| crystal | symmetry | method | result |
|---|---|---|---|
| YCuIn | P-62m | r²SCAN | number of 5p electrons per indium atom in filled states 2.5; band center ε_5p − E_F of occupied In states -2.45 eV |
| KFeP | P4/nmm | r2SCAN+rVV10 | number of 3p electrons per potassium atom in filled states 6.0; band center ε_3p − E_F of occupied K states -15.44 eV; number of 3d electrons per iron atom in filled states 6.7; band center ε_3d − E_F of occupied Fe states -3.16 eV; number of 3p electrons per phosphorus atom in filled states 4.2; band center ε_3p − E_F of occupied P states -3.64 eV |